Simulation summary

## wurtzite aluminum nitride, Si atom occupying an Al lattice site neighboring a N interstitial, charge +1, spin 1/2, about Cs symmetry, nucleus: Al with 4 N at 1.87 to 1.88 Å, 3.7 Å from the atom with the most spin, mean of 2 alike
PBEsol on HSE06 geometries results
²⁷Al CQ: 2.40 MHz
N↑ − N↓ in the atom's Voronoi cell: 0.001 electrons

## θ-Al2O3 [C2/m], F on O's site next to Hf on Al's site, charge -1, spin 1/2, on the O site with 3 Al at a mean 1.83 Å and the Al site with 6 O at a mean 1.93 Å, about C1 symmetry, nucleus: Al with 3 O at 1.80 to 1.89 Å, 2.8 Å from the atom with the most spin
PBEsol on HSE06 geometries results
²⁷Al CQ: -10.7 MHz
N↑ − N↓ in the atom's Voronoi cell: 0.102 electrons